Calculated properties

At the hybrid DFT (HSE06) level, a Si dangling bond (backed by three C) with added OH near the interface of Al2O3 on 4H-SiC(0001) (0.9 Å into the 4H-SiC from interface 1, the Si face, (0001), of 4H-SiC against Al2O3) (remark: one site in one model; shallow levels aren't counted; a lower structure may be missing; the passivant also bonds to other atoms; its depth differs with its charge) shows a most stable charge state from the VBM to the CBM of 4H-SiC of 0.00 e.